Computed values

CuSnAsTe [R3m] by LDA => density of states within about 0.2 eV of the Fermi energy 0.200 states/eV per atom, mean Fermi velocity ⟨vF⟩ 4.964 10⁵ m/s